Task: estimate the LAK on r²SCAN geometries result for an O atom (bonded to 2 In and 2 Zn at 1.93 to 2.24 Å) in a-In–Ga–Zn–O with cation ratio In:Ga:Zn = 5:1:6 (defect-free, quenched sample 2) (remark: such values missed their lab check; a learned potential made the glass; the sign means little, as η is near 1).
Answer: quadrupole coupling C_Q of ¹⁷O 2.01 MHz

Task: estimate the r2SCAN result for InP (indium monophosphide) (F4̄3m) (in tension along [110], other stresses relaxed) (remark: not checked against measurements).
Answer: engineering tensile strain at the peak stress 24.1 %

Task: estimate the HSE06 result for interstitial-type H defect near the boundary of non-crystalline Al₂O₃ on non-crystalline InGa₃Zn₂O₈ (5.7 Å into the amorphous Al2O3 from interface 2, bonded to 1 O at charge +1, bonded to 2 Al at charge -1) (remark: one site in one model; shallow levels aren't counted).
Answer: stable charge across the gap of amorphous InGa3Zn2O8 1 e

Q: What does vdW-DF2 give for HNEt2 adsorbed on bare TiN(100) (coverage 0.86 per nm², intact)?
A: The shortest bond from adsorbate N to surface Ti is 2.46 Å.

Task: estimate the PBEsol ΔSCF on r²SCAN+rVV10 geometries result for a Hf atom (bonded to O and 11 C, and to O of the surface) of intact adsorbed Hf(MeCp)2Me(OMe) on dried amorphous SiO₂ substrate with exposed, strained silicon sites and 1.4 × 10¹⁴ free OH groups per cm² (coverage 0.69 per nm²) (remark: its lab check passed, but had no case like this; one small patch, and a learned potential made the glass; the surface is metastable, as it has a lower form; its calibration, in a metal, may not carry over; less sure for a transition metal in a compound).
Answer: core-level Hf 4f7/2 binding energy (from the vacuum level of the adsorbate-free surface, calibrated to one measured line) 21.06 eV

Q: What does RPBE give for Si substituting for Co at the coincidence interface of Si-terminated CoSi2(111) with Ti(0001) (one antisite atom per 0.86 nm², matched at 7:12 surface cells, rotated by 10.9°, Ti strained by -2.2% and -2.2%) (remark: the same calculation in r2SCAN missed its lab check; an idealized interface, with no sites tried inside the Ti; the partner has distorted; the fracture surfaces are metastable; the interface was relaxed in a higher electronic state; the conductor would break within itself first)?
A: The Rice-Wang change in the work of separation per antisite atom (negative if embrittling) (antisite atom on the CoSi2 fracture surface) is -1.03 eV.

Task: estimate the r2SCAN result for a H interstitial next to substitutional N on the O site in bixbyite yttrium sesquioxide (in its lowest form at each charge) (remark: the pair may not be bound; not checked against measurements).
Answer: relaxation volume (charge +3, Fermi level at the valence band top) 10.0 Å³ and relaxation volume (charge +3, Fermi level at the conduction band bottom) 23.1 Å³

Task: estimate the RPBE//rev-vdW-DF2 result for surface decomposition of SiClI₂* to SiI₂* + Cl* on the Si termination of Mo₃Si(110) (remark: not checked against measurements).
Answer: reaction energy (each species adsorbed separately) 0.39 eV

Q: What does r²SCAN+rVV10 give for an isolated slab with 12 metal-atom layers built from bulk P21/c HfO₂ in the (001) orientation (bare) (remark: not checked against measurements)?
A: The mean bond length in cation layer 1 (counted from the surface, mean of both faces) is 2.055 Å, the mean bond length in cation layer 2 (counted from the surface, mean of both faces) is 2.116 Å, the mean bond length in cation layer 3 (counted from the surface, mean of both faces) is 2.122 Å, the mean bond length in cation layer 4 (counted from the surface, mean of both faces) is 2.124 Å, the mean bond length in cation layer 5 (counted from the surface, mean of both faces) is 2.124 Å and the mean bond length in cation layer 6 (counted from the surface, mean of both faces) is 2.124 Å.

Q: What does binary-encounter-Bethe (BEB) theory on Hartree-Fock orbitals with an ωB97M-V threshold give for gaseous GeMe2(NH2) (name: amidodimethylgermanium) (remark: not checked against measurements)?
A: The electron-impact ionization rate coefficient (Maxwellian electrons, kT = 2 eV) is 6.9e-16 m³/s, the electron-impact ionization rate coefficient (Maxwellian electrons, kT = 3 eV) is 3.8e-15 m³/s, the electron-impact ionization rate coefficient (Maxwellian electrons, kT = 5 eV) is 2e-14 m³/s and the electron-impact ionization rate coefficient (Maxwellian electrons, kT = 10 eV) is 9.1e-14 m³/s.

Q: What does ωB97X-D3(BJ) give for an intermediate of the gas-phase ligand exchange ScCl3 + AlH(CH3)2 → ScHCl2 + Al(CH3)2Cl (singlet, with both the old and the new bonds)?
A: The Sc-Cl distance (bond that the reaction breaks) is 2.41 Å, the Sc-Cl Mayer bond order (bond that the reaction breaks) is 0.67, the Al-H distance (bond that the reaction breaks) is 1.71 Å, the Al-H Mayer bond order (bond that the reaction breaks) is 0.43, the Sc-H distance (bond that the reaction forms) is 1.92 Å and the Sc-H Mayer bond order (bond that the reaction forms) is 0.52.

Task: estimate the rev-vdW-DF2 result for cyclo[CH(SiI₂)CHCHCHCH]* on Ni-terminated δ-Ni₂Si(100) (b < a < c setting) (remark: this method missed its lab check).
Answer: formation energy (against HI(g), SiH4(g), CH4(g) and H2(g)) 0.73 eV

Q: What does rev-vdW-DF2 give for acac transfer from adsorbed Al(acac)(CH₃)₂ to the Al/Rh-terminated RhAl(110) surface to leave adsorbed Al(CH₃)₂ (acac: acetylacetonate) (remark: this method puts whole depositions too far uphill)?
A: The reaction energy (each species adsorbed separately) is 0.73 eV.

Q: What does LAK give for O interstitial in an electrode/dielectric/electrode stack of amorphous Al₂O₃ between TiN(001) (7.4 Å from the electrode's outer plane at interface 1, in the amorphous Al2O3, 8.6×10¹³ per cm²) (remark: one site in one model; includes another atom's leaving its site; includes a wider rearrangement of the stack; a lone defect's would differ; only one void was searched; not checked against measurements)?
A: The formation energy at the electrode's Fermi level (against O2 molecules) is -5.78 eV.

Q: What does PBE0-D3(BJ)//ωB97X-D3(BJ) give for the gas-phase dissociative ionization e⁻ + BMe(NH3) → B(NH3) + CH3⁺ + 2 e⁻ (remark: not checked against measurements)?
A: The thermochemical threshold energy at 0 K is 13.66 eV.

Q: What does optB88-vdW//rev-vdW-DF2 give for the reaction CH2C(O)CHCHCHCH* + O* → CHCHCHCHC(CH)O* + OH* on Ir(211) (remark: the same calculation in rev-vdW-DF2 missed its lab check; a much lower path may exist)?
A: The activation barrier from the separately adsorbed reactants is 1.94 eV.